First-principles data

When a surface Si atom (bonded to H and 3 Si; 0.3 Å below the adsorbate-free surface's top heavy atom) beside reacted HF (split into F (on Si) and H (on Si)) on clean Si(100)-p(2×2) surface with asymmetric dimers (adsorbed at an areal density of 0.85/nm²) is calculated with r2SCAN+rVV10 (remark: other products may be lower), the bonded Si–H distance is 1.49 Å, the length of the shortest silicon–silicon bond is 2.36 Å and the max. Si-Si bond distance is 2.40 Å.